- Ir2MnHf3 (Cmmm): r2SCAN theoretical band gap once filled with H 0.00 eV
- TlLu (Pm-3m), element: H: r2SCAN theoretical band gap once filled with H 0.00 eV
- LaRhN (P42/mmc), element: H: r2SCAN theoretical band gap once filled with H 0.00 eV
- UPtAs (P63/mmc), element: H: r2SCAN theoretical band gap once filled with H 0.00 eV
- orthorhombic distrontium silicide, element: H: r2SCAN theoretical band gap once filled with H 0.59 eV
- Zn3PtRh2U3 (P-62m), element: H: r2SCAN theoretical band gap once filled with H 0.00 eV
- CsCl-type ZnPr, element: H: r2SCAN (remark: 4f levels left out) theoretical band gap once filled with H 0.00 eV